orthorhombic RbNa$_{2}$Nb$_{3}$O$_{9}$ (space group Amm2, orthorhombic) / r2SCAN+rVV10 / volume: 12.7 Å³/atom
trigonal NdTbO$_{3}$ (space group P3m1, trigonal), compare: mixture / RPBE against the same mixture / energy in RPBE above the mixture of its competing phases: 72 meV per atom
KZnSb (space group P-6m2) / r2SCAN with spin-orbit coupling / band gap with spin-orbit coupling in r2SCAN: 0.74 eV
tetragonal RbFeZnAs$_{2}$ (space group I$\bar{4}$m2, tetragonal) / HSE06 / energy of formation: -0.43 eV/atom
orthorhombic TlVO$_{2}$(TeO$_{3}$) (space group Pna2$_{1}$, orthorhombic) / r2SCAN / net moment: 0.00 μB/atom
hexagonal SrPt$_{3}$Be$_{2}$ (space group P6/mmm, hexagonal) / isotropic Eliashberg theory in PBEsol / superconducting temperature by isotropic Eliashberg theory: 0.0 K
monoclinic CsBe$_{2}$Br$_{3}$Cl$_{2}$ (space group C2, monoclinic) / r2SCAN+rVV10 / energy of formation: -1.62 eV/atom
orthorhombic Na$_{2}$Au (space group Cmcm, orthorhombic) / r2SCAN / width of the clear window above the lowest plasmon: 0.00 eV / width of the hyperbolic range of photon energy: 0.29 eV / chroma C*: 7 / lightness L*: 83 / redness a*: -2 / yellowness b*: 7
BaTa2V2O11 (space group Cm) / r2SCAN / net moment: 0.00 μB/atom
β-hafnium molybdate / r2SCAN (remark: without LO-TO splitting) / top optical phonon: 1026 cm-1
rhombohedral K$_{3}$Ag$_{3}$P$_{2}$ (space group R$\bar{3}$m, rhombohedral) / r2SCAN / electronic permittivity by r2SCAN: 7.02
tetragonal LaNiN (space group P4$_{2}$/mmc, tetragonal) / PBEsol / logarithmic mean energy of the phonons that couple: 17.3 meV / London penetration depth without defects: 114 nm / coherence length without defects: 811 nm / product of λ and the phonons' mean square energy: 248 meV²
rhombohedral LiMgH$_{3}$ (space group R3c, rhombohedral) / r2SCAN, harmonic / lowest optical phonon at Γ (negative if imaginary) by r2SCAN: 203 cm⁻¹ / highest phonon at Γ without the LO shift by r2SCAN: 1430 cm⁻¹ / lowest phonon among the waves that double the cell (negative if imaginary) by r2SCAN: 162 cm⁻¹ / most imaginary phonon (negative, or 0 if there is none) by r2SCAN: 0 cm⁻¹ / top of the phonon spectrum by r2SCAN: 1430 cm⁻¹ / mean phonon frequency by r2SCAN: 695 cm⁻¹
Sc(CN2)F (space group Amm2) / HSE06 / electronic permittivity: 3.75 / lowest optical vibration at Γ: 197 cm⁻¹ / highest vibration at Γ, with the longitudinal shift: 2340 cm⁻¹
tetragonal Ba$_{4}$P$_{2}$Te (space group I$\bar{4}$2d, tetragonal), temperature: 300 / Boltzmann equation in PET-MAD, on a structure that the potential relaxed and DFT didn't / share of the lattice thermal conductivity that is tunnelling between modes at 300 K by the Boltzmann equation in a learned potential: 14 % / share of the heat-carrying phonons' scattering that is by four-phonon collisions at 300 K by the Boltzmann equation in a learned potential: 8 % / free path beyond which half of the heat is carried at 300 K by the Boltzmann equation in a learned potential: 20.0 nm
monoclinic thallium antimony sulfide (space group C2/c, monoclinic) / r2SCAN / electronic permittivity by r2SCAN: 9.16; vs measured: TlSbS2 (P-1): electronic permittivity = 10.732 (300 K, refractive index dispersion)
TlPbCl3 (space group Cmcm) / r2SCAN, of the electrons alone / birefringence: 0.100 / refractive index: 2.061
moschelite (mercurous iodide) (space group I4/mmm, tetragonal) / rev-vdW-DF2 / net moment: 0.00 μB/atom
hexagonal ThRu$_{2}$ (space group P6$_{3}$/mmc, hexagonal) / PET-MAD, harmonic, on a structure that the potential relaxed and DFT didn't / lowest optical phonon at Γ (negative if imaginary) by a learned potential: 20 cm⁻¹ / highest phonon at Γ without the LO shift by a learned potential: 225 cm⁻¹ / lowest phonon among the waves that double the cell (negative if imaginary) by a learned potential: 18 cm⁻¹ / most imaginary phonon (negative, or 0 if there is none) by a learned potential: 0 cm⁻¹ / top of the phonon spectrum by a learned potential: 226 cm⁻¹ / mean phonon frequency by a learned potential: 118 cm⁻¹
rhombohedral SrCaNH (space group R3m, rhombohedral) / r2SCAN / net moment: 0.00 μB/atom
KAuTe (space group Pmma) / r2SCAN, of the electrons alone, at long wavelengths / birefringence: 0.885
tetragonal RbSn$_{2}$Cl$_{5}$ (space group I4/mcm, tetragonal) / DD-r2SCANH with spin-orbit coupling / calculated band gap: 4.68 eV
ScMo2Zn5C2 (space group R-3m) / r2SCAN+rVV10 / energy of formation: -0.12 eV/atom
trigonal LiHgAlF$_{6}$ (space group P$\bar{3}$1c, trigonal), temperature: 300 / Boltzmann equation in r2SCAN / mean lattice thermal conductivity at 300 K by the Boltzmann equation in r2SCAN: 2.89 W/(m K)
cubic InAl$_{3}$As$_{4}$ (space group P$\bar{4}$3m, cubic) / r2SCAN+rVV10 (remark: without LO-TO splitting) / top optical phonon: 371 cm-1
NbRu2Be (space group Fm-3m) / PBE / energy of formation: -0.28 eV/atom
monoclinic bismuth vanadate (space group P2$_{1}$, monoclinic), non-spin-polarized / r2SCAN+D3 / density: 7.10 g/cm³; vs measured: BiVO4 (pucherite, Pbcn): density = 6.69 g/cm³
trigonal Na$_{3}$Sb(AsF$_{6}$)$_{2}$F$_{6}$ (space group P$\bar{3}$, trigonal) / a symmetry test for piezoelectricity / largest harvesting figure e31,f²/ε: 0.0 GPa / hydrostatic piezoelectric coefficient: 0.0 pC/N / largest piezoelectric shear coefficient: 0.0 pC/N / largest coupling of a shear thickness vibration: 0.0 %
monoclinic AlMoO$_{4}$ (space group C2/m, monoclinic) / r2SCAN+D4 / energy of formation: -2.66 eV/atom
Cs3SbTe3 (space group R3m) / Slack's formula on r2SCAN+rVV10's elastic constants / lattice thermal conductivity at 300 K by Slack's formula: 0.9 W/(m K)
trigonal TlSbO$_{3}$ (space group P$\bar{3}$1c, trigonal) / G0W0 with spin-orbit coupling / calculated band gap: 4.43 eV
tetragonal LaPd$_{2}$P$_{2}$ (space group I4/mmm, tetragonal) / r2SCAN / phonon-limited resistivity at 300 K: 28.9 μΩ cm